Calculated properties

Calculations on La4SiPTe2 [P2/m] with r2SCAN+rVV10 yield a principal EFG component V_zz at the Si site of 0.42 ×10²¹ V/m², a Si-site field-gradient asymmetry parameter of 0.05, a principal EFG component V_zz at the P site of 0.49 ×10²¹ V/m² and a P-site field-gradient asymmetry parameter of 0.80.
With r2SCAN+rVV10 shifted to the HSE06 gap, we obtain for C10H10Ag3N3O12S2 [Pc] a long-wavelength refractive index of 1.79, a high-frequency relative permittivity of 3.19, a real refractive index (589 nm) of 1.83, a zero-frequency electronic birefringence Δn(0) of 0.255, a 589 nm birefringence of 0.290 and an Abbe number (ν_d) of 26.
Calculations on MgPd9Bi2 [P4/mmm] with DFT-r2SCAN yield a plasma frequency of 2.24 eV, a Fermi-surface rms average of v_F of 4.03 ×10⁵ m/s, a ρ_0λ product of 44.6 ×10⁻¹⁶ Ω m², a smallest principal plasma frequency of 2.19 eV, a maximum plasma frequency of 2.33 eV and a product of resistivity and electron mean free path along the most favourable axis of 41.9 ×10⁻¹⁶ Ω m².
Calculations on TaCo2B2 [I4/mmm] with DFT-r2SCAN yield a g(E_F) of 0.49 per eV per atom.